Within r2SCAN, Mg6RhIn [R-3m] is found to have a bare conduction-electron plasma energy Ep of 5.41 eV, a lowest principal unscreened plasma frequency of 4.98 eV, a lowest plasmon energy of 11.89 eV, a quasi-static Q_LSPR (−ε1/ε2) at 633 nm of 0.64, a total solar absorptance of an opaque surface of 30 % and a luminous transmittance of a 10 nm thick film of 20 %.